Crystal & Space group & Case & Theory & Result & experimental value \\
\hline
LiCaPb2 & F-43m & - & DFT (PBEsol) & lattice constant a 7.613 Å; density 6.947 g/cm³; mean distance to the nearest neighbour 3.296 Å & - \\
Ag2NiSiO4 & Pc & - & PBE+U & lattice constant a 5.753 Å; lattice constant b 5.424 Å; lattice constant c 8.734 Å; β of the conventional cell 128.6 ° & - \\
indium fluoride & P-3m1 & P = 12 GPa & DFT (PBEsol) & lattice constant a 3.640 Å; lattice constant c 4.050 Å; density 6.139 g/cm³; mean distance to the nearest neighbour 2.103 Å & InF3 (hexagonal, R-3c) at ambient pressure: density = 4.39 g/cm³ (298 K) \\
EuPdGe2 & Immm & - & PBE+U & lattice constant a 4.549 Å; lattice constant b 9.094 Å; lattice constant c 16.49 Å & - \\
HfZr2TiO8 & I-4 & (001)-plane biaxial strain: +3% & r2SCAN meta-GGA & lattice constant a 5.175 Å; lattice constant c 10.27 Å; density 6.482 g/cm³; mean distance to the nearest neighbour 1.999 Å; shortest distance from O to its first shell of neighbours 1.871 Å; longest distance from O to its first shell of neighbours 2.213 Å & - \\
Cd6S5Te & P3m1 & - & DFT (PBEsol) & lattice constant a 4.194 Å; lattice constant c 20.65 Å; density 5.079 g/cm³; mean distance to the nearest neighbour 2.545 Å; shortest distance from Cd to its first shell of neighbours 2.499 Å; longest distance from Cd to its first shell of neighbours 2.813 Å & - \\
ordered Cd0.5Zn0.5O & R3m & - & DFT (PBEsol) & lattice constant a 3.366 Å; lattice constant c 17.02 Å; density 6.258 g/cm³; mean distance to the nearest neighbour 2.018 Å; shortest distance from Zn to its first shell of neighbours 1.937 Å; longest distance from Zn to its first shell of neighbours 2.032 Å & - \\
InGa2AlO6 & R3 & -1% uniaxial strain along [0001] & DFT (PBE) & lattice constant a 5.129 Å; lattice constant c 13.61 Å; density 6.061 g/cm³; mean distance to the nearest neighbour 1.948 Å; shortest distance from O to its first shell of neighbours 1.890 Å; longest distance from O to its first shell of neighbours 2.128 Å & - \\
Au8S & F-43m & P = 4 GPa & r2SCAN meta-GGA & lattice constant a 8.829 Å; density 15.52 g/cm³; mean distance to the nearest neighbour 2.592 Å; shortest distance from Au to its first shell of neighbours 2.203 Å; longest distance from Au to its first shell of neighbours 3.165 Å; change in volume -3.478 % & - \\
Ta2NbW2C5 & R-3m & - & DFT (PBEsol) & lattice constant a 3.112 Å; lattice constant c 38.17 Å; density 13.74 g/cm³; mean distance to the nearest neighbour 2.188 Å; shortest distance from Nb to its first shell of neighbours 2.228 Å; longest distance from Nb to its first shell of neighbours 2.228 Å & - \\
Hf3As2S3 & P-62m & - & DFT (PBE) & lattice constant a 7.173 Å; lattice constant c 3.695 Å; density 7.883 g/cm³; mean distance to the nearest neighbour 2.587 Å & - \\
In3GaSe2S2 & P3m1 & (0001)-plane biaxial strain: -3% & PBE+D3(BJ) & lattice constant a 3.770 Å; lattice constant c 16.58 Å; density 5.177 g/cm³; mean distance to the nearest neighbour 2.526 Å; shortest distance from Se to its first shell of neighbours 2.479 Å; longest distance from Se to its first shell of neighbours 2.608 Å & - \\
anatase hafnium oxide & - & P = 9 GPa & DFT (PBEsol) & lattice constant a 3.936 Å; lattice constant c 10.21 Å; density 8.842 g/cm³; mean distance to the nearest neighbour 2.021 Å & HfO2 (tetragonal, P42/nmc) at ambient pressure: density = 10.01 g/cm³ (theoretical density) \\
TaNb2AsO10 & Pm & P = 4 GPa & r2SCAN meta-GGA & lattice constant a 3.863 Å; lattice constant b 3.738 Å; lattice constant c 12.60 Å; density 5.494 g/cm³; mean distance to the nearest neighbour 1.827 Å; shortest distance from Ta to its first shell of neighbours 1.867 Å & - \\
La3YAl4O12 & Im-3m & P = 6 GPa & DFT (PBEsol) & lattice constant a 7.429 Å; density 6.525 g/cm³; mean distance to the nearest neighbour 2.010 Å; shortest distance from O to its first shell of neighbours 1.857 Å; longest distance from O to its first shell of neighbours 1.857 Å; change in volume -2.656 % & - \\
3C-aluminum nitride & - & - & DFT (PBEsol) & lattice constant a 4.378 Å; density 3.245 g/cm³; mean distance to the nearest neighbour 1.896 Å; shortest distance from Al to another atom 1.896 Å & a = 4.38 Å (zincblende, 298 K); AlN (2H, P63mc): density = 3.26 g/cm³ \\